DFT results

orthorhombic Sn2S3Se [No. 44] (ε_[100] = +1.2%, uniaxial) was studied in DFT-LDA (remark: doubtful), where its directionally averaged hole effective mass (harmonic mean) equals 0.716 m₀.

Within GLLB-SC, a sheet of ZrSnS4 (+2% uniaxial strain in its plane, at right angles to a shortest lattice vector) is found to have a directionally averaged hole effective mass (harmonic mean) of 0.412 m₀.

monoclinic Mo3CrO12 [No. 6] (ε_[010] = +0.5%, uniaxial) was studied in rVV10, where its directionally averaged hole effective mass (harmonic mean) equals 1.875 m₀, its E_strain equals 0.189 meV/atom and its uniaxial stress (tension positive) equals 0.928 GPa.

rhombohedral Al3In2As4Sb [No. 160] was studied in DFT (PBEsol), where its directionally averaged hole effective mass (harmonic mean) equals 0.126 m₀.

triclinic HfCa4N4 [No. 2] (ε_biax = +1% in the (100) plane) was studied in DFT (r2SCAN), where its directionally averaged hole effective mass (harmonic mean) equals 2.175 m₀, its E_strain equals 1.626 meV/atom and its mean in-plane stress (negative in compression) equals 1.679 GPa.

rhombohedral WHfLi2O6 [No. 146] (ε = +3.6% along [0001], all other strain components zero) was studied in DFT (PBE), where its directionally averaged hole effective mass (harmonic mean) equals 1.987 m₀, its E_strain equals 9.921 meV/atom and its uniaxial stress (tension positive) equals 8.350 GPa.

Within DFT-LDA, monoclinic SnGe3Se4 [No. 6] (ε_[100] = -1%, uniaxial) (remark: doubtful) is found to have a directionally averaged hole effective mass (harmonic mean) of 0.369 m₀.

rhombohedral Cd3SSe2 [No. 146] was studied in GLLB-SC, where its directionally averaged hole effective mass (harmonic mean) equals 0.322 m₀.

A freestanding sheet of PbBr2 was studied in DFT-LDA (remark: doubtful), where its directionally averaged hole effective mass (harmonic mean) equals 1.411 m₀.

Within DFT (PBEsol), trigonal MoW2O9 [No. 164] (remark: doubtful: the gap is so narrow that the bands may be inverted) is found to have a directionally averaged hole effective mass (harmonic mean) of 1.681 m₀.

Within revTPSS, SnSi7C8 [R3m] is found to have a directionally averaged hole effective mass (harmonic mean) of 0.595 m₀.

Mg2ZnO3 [P-3m1] (+3% biaxial strain in the (0001) plane) was studied in DFT-LDA (remark: doubtful), where its directionally averaged hole effective mass (harmonic mean) equals 1.120 m₀.

Within DFT (PBEsol), monoclinic Nb2YLaO8 [No. 3] (ε_biax = +1.5% in the (100) plane) is found to have a directionally averaged hole effective mass (harmonic mean) of 1.914 m₀, an E_strain of 4.004 meV/atom and a mean in-plane stress (negative in compression) of 3.547 GPa.

orthorhombic Pb4SSe3 [No. 25] was studied in rSCAN (remark: doubtful), where its directionally averaged hole effective mass (harmonic mean) equals 0.133 m₀.

Within DFT-LDA, monoclinic GaIn3P4 [No. 8] (ε_biax = -0.75% in the (001) plane) (remark: doubtful: the gap is so narrow that the bands may be inverted) is found to have a directionally averaged hole effective mass (harmonic mean) of 0.087 m₀.

Within DFT (PBE), rhombohedral ZnMgO2 [No. 166] (ε_[0001] = +1.2%, uniaxial) is found to have a directionally averaged hole effective mass (harmonic mean) of 1.087 m₀, an E_strain of 1.079 meV/atom and a uniaxial stress (tension positive) of 3.165 GPa.

Within DFT (r2SCAN), ZnCdGeSiO6 [R3] (remark: doubtful) is found to have a directionally averaged hole effective mass (harmonic mean) of 2.330 m₀.

Within LAK, monoclinic Na3PS2Se2 [No. 4] is found to have a directionally averaged hole effective mass (harmonic mean) of 0.907 m₀.

tetragonal ZrCaO3 [No. 99] was studied in DFT (PBE) (remark: doubtful), where its directionally averaged hole effective mass (harmonic mean) equals 1.637 m₀.

Within DFT (r2SCAN), trigonal Pb2SbCl [No. 156] is found to have a directionally averaged hole effective mass (harmonic mean) of 0.988 m₀.

PbAl2TiO6 [I-42m] (at 20 GPa) was studied in AM05, where its directionally averaged hole effective mass (harmonic mean) equals 0.725 m₀.

Within DFT (r2SCAN), cubic Sc2MgS4 [No. 227] is found to have a directionally averaged hole effective mass (harmonic mean) of 0.588 m₀.

Within DFT (r2SCAN), tetragonal NbBr5 [No. 87] is found to have a directionally averaged hole effective mass (harmonic mean) of 2.016 m₀.

monoclinic HgCd3S2Se2 [No. 8] was studied in DFT (PBE), where its directionally averaged hole effective mass (harmonic mean) equals 0.165 m₀.

tetragonal LaSiGeTaO8 [No. 119] (ε_biax = -1.5% in the (100) plane) was studied in AM05, where its directionally averaged hole effective mass (harmonic mean) equals 0.909 m₀.

cubic AlP (strained +0.75% in shear between [110] and [001]) was studied in PW91, where its directionally averaged hole effective mass (harmonic mean) equals 0.345 m₀, its E_strain equals 0.224 meV/atom and its σ_shear equals 0.458 GPa.

Within PBE+D4, B1 LiCl (ε_biax = +1.5% in the (110) plane) (remark: doubtful) is found to have a directionally averaged hole effective mass (harmonic mean) of 1.161 m₀.

rhombohedral SnZn2SiO6 [No. 146] ((0001) in-plane biaxial strain of +2.4%, no out-of-plane cell relaxation) was studied in DFT (PBEsol), where its directionally averaged hole effective mass (harmonic mean) equals 2.961 m₀, its E_strain equals 15.90 meV/atom and its mean in-plane stress (negative in compression) equals 10.22 GPa.

Within DFT-LDA, rhombohedral Ga3In2P5 [No. 160] is found to have a directionally averaged hole effective mass (harmonic mean) of 0.192 m₀.

Within DFT (PBEsol), orthorhombic SnSiO4 [No. 65] is found to have a directionally averaged hole effective mass (harmonic mean) of 1.339 m₀.

Within PBE+D3(BJ), cubic Mg2SiO4 [No. 227] (strained +5.4% in shear between [001] and [110]) is found to have a directionally averaged hole effective mass (harmonic mean) of 2.078 m₀, an E_strain of 10.82 meV/atom and a σ_shear of 6.759 GPa.

Within DFT (r2SCAN), monoclinic YLaNa2O4 [No. 12] (ε = -3% along [100], all other strain components zero) (remark: doubtful) is found to have a directionally averaged hole effective mass (harmonic mean) of 1.512 m₀.